First-principles data

r2SCAN-D4//ωB97X-D3(BJ) gives gaseous TaCl3 (name: tantalum trichloride) (remark: not checked against measurements; a ground state's spin is unsure) a VIE of 7.60 eV, a first adiabatic ionization energy of 7.49 eV, a vertical electron affinity (VEA) of 1.04 eV, an EA_ad of 1.28 eV and an E(neutral) − E(anion) at the anion's equilibrium geometry of 1.75 eV.

r2SCAN-D4//ωB97X-D3(BJ) predicts that gaseous LaCp2 (name: bis(cyclopentadienyl)lanthanum) (remark: not checked against measurements) has a VIE of 4.68 eV, a first adiabatic ionization energy of 4.72 eV and a vertical electron affinity (VEA) of 0.40 eV.

PBE0-D3(BJ)//ωB97X-D3(BJ) predicts that gaseous SnH2(NHMe2) (name: (dimethylamine)dihydridotin) (remark: not checked against measurements) has a VIE of 7.50 eV, a first adiabatic ionization energy of 7.02 eV, an EA_ad (anion is a loosely bound fragment complex) of 0.49 eV and a vertical photodetachment energy of the anion (loosely associated fragments) of 1.48 eV.

B2GP-PLYP-D3(BJ)//ωB97X-D3(BJ) gives gaseous BMeEt (name: ethyl(methyl)boron) (remark: not checked against measurements) a VIE of 7.17 eV, an EA_ad of 0.06 eV and an E(neutral) − E(anion) at the anion's equilibrium geometry of 0.28 eV.

PBE0-D3(BJ)//ωB97X-D3(BJ) predicts that gaseous Pt(OH) (name: hydroxoplatinum) (remark: not checked against measurements) has a VIE of 9.22 eV, a first adiabatic ionization energy of 9.15 eV, a vertical electron affinity (VEA) of 1.73 eV, an EA_ad of 1.74 eV and an E(neutral) − E(anion) at the anion's equilibrium geometry of 1.80 eV.

B2GP-PLYP-D3(BJ)//ωB97X-D3(BJ) predicts that gaseous Zr(O)H (name: hydridooxozirconium) (remark: not checked against measurements) has a VIE of 6.98 eV, a first adiabatic ionization energy of 6.97 eV, a vertical electron affinity (VEA) of 1.09 eV, an EA_ad of 1.15 eV and an E(neutral) − E(anion) at the anion's equilibrium geometry of 1.16 eV.

B2GP-PLYP-D3(BJ)//ωB97X-D3(BJ) predicts that gaseous Zr(NMe2)2(OH)2 (name: bis(dimethylamido)dihydroxozirconium) (remark: not checked against measurements) has a VIE of 7.74 eV and a first adiabatic ionization energy of 7.01 eV.

r2SCAN-D4//ωB97X-D3(BJ) predicts that gaseous GeMe3(CH2Ph) (name: (benzyl)trimethylgermane) (remark: not checked against measurements) has a VIE of 7.97 eV and a first adiabatic ionization energy of 7.53 eV.

CCSD(T)//ωB97X-D3(BJ) predicts that gaseous LuBr3 (name: lutetium tribromide) (remark: not checked against measurements) has a VIE of 10.79 eV, a first adiabatic ionization energy of 10.12 eV, a vertical electron affinity (VEA) of 1.46 eV, an EA_ad of 1.67 eV and an E(neutral) − E(anion) at the anion's equilibrium geometry of 1.78 eV.

PBE0-D3(BJ)//ωB97X-D3(BJ) gives gaseous GeCl3(OPh) (name: trichloro(phenoxy)germane) (remark: not checked against measurements) a VIE of 8.94 eV, a first adiabatic ionization energy of 8.27 eV, a vertical electron affinity (VEA) of 0.49 eV, an EA_ad of 1.87 eV and an E(neutral) − E(anion) at the anion's equilibrium geometry of 3.43 eV.

PBE0-D3(BJ)//ωB97X-D3(BJ) predicts that gaseous GaMe(iBu) (name: isobutyl(methyl)gallium) (remark: not checked against measurements) has a VIE of 6.71 eV, a first adiabatic ionization energy of 5.64 eV, a vertical electron affinity (VEA) of 0.49 eV, an EA_ad of 0.96 eV and an E(neutral) − E(anion) at the anion's equilibrium geometry of 1.27 eV.

r2SCAN-D4//ωB97X-D3(BJ) predicts that gaseous RuBr2(CO)4 (name: dibromotetracarbonylruthenium) (remark: not checked against measurements) has a VIE of 8.91 eV, a first adiabatic ionization energy of 8.64 eV, a vertical electron affinity (VEA) of 1.17 eV, an EA_ad (anion is a loosely bound fragment complex) of 1.80 eV and a vertical photodetachment energy of the anion (loosely associated fragments) of 3.18 eV.

CCSD(T)//ωB97X-D3(BJ) predicts that gaseous SiMe2(NEt2) (name: (diethylamido)dimethylsilicon) (remark: not checked against measurements) has a VIE of 6.26 eV, a first adiabatic ionization energy of 5.32 eV, a vertical electron affinity (VEA) of 0.23 eV, an EA_ad of 0.92 eV and an E(neutral) − E(anion) at the anion's equilibrium geometry of 1.66 eV.

CCSD(T)//ωB97X-D3(BJ) gives gaseous S(O)H (name: hydridooxosulfur) (remark: not checked against measurements) a VIE of 9.94 eV, a first adiabatic ionization energy of 9.90 eV, a vertical electron affinity (VEA) of 1.11 eV and an E(neutral) − E(anion) at the anion's equilibrium geometry of 1.35 eV.

CCSD(T)//ωB97X-D3(BJ) predicts that gaseous La(OH)3 (name: trihydroxolanthanum) (remark: not checked against measurements) has a VIE of 10.41 eV, a first adiabatic ionization energy of 9.34 eV, a vertical electron affinity (VEA) of 0.21 eV, an EA_ad of 0.34 eV and an E(neutral) − E(anion) at the anion's equilibrium geometry of 0.48 eV.

r2SCAN-D4//ωB97X-D3(BJ) predicts that gaseous Zr(SiH3)4 (name: tetrakis(silyl)zirconium) (remark: not checked against measurements) has a VIE of 8.48 eV, an adiabatic ionisation energy to the rearranged cation of 6.14 eV, a vertical electron affinity (VEA) of 2.09 eV, an EA_ad of 2.47 eV and an E(neutral) − E(anion) at the anion's equilibrium geometry of 2.60 eV.